{"compound": "Mg7TiH16", "space_group": "Fm-3m", "system": "neutral Ti interstitial, 24-atom cell", "method": "r2SCAN", "largest displacement of a host atom [angstrom]": 0.243}
{"compound": "1T-TiS2", "space_group": "P-3m1", "system": "Fe substituting for Ti, 25% Fe", "method": "LDA+U", "remark": "doubtful: the moment doesn't fit the electron count, so bands are partly filled on this k-mesh", "net spin magnetic moment per cell [Bohr magnetons]": 4.346, "highest spin magnetic moment among all atomic sites [Bohr magnetons]": 3.618}
{"compound": "orthorhombic Sc3Cu4Ge4", "space_group": "Immm, #71", "method": "r2SCAN", "DOS near EF (about ±0.4 eV) [states/eV per atom]": 0.240}
{"compound": "orthorhombic TiSi3O8", "space_group": "Immm, #71", "method": "MACE-MPA-0 (machine-learned potential)", "Debye temperature from elastic constants [K]": 1039}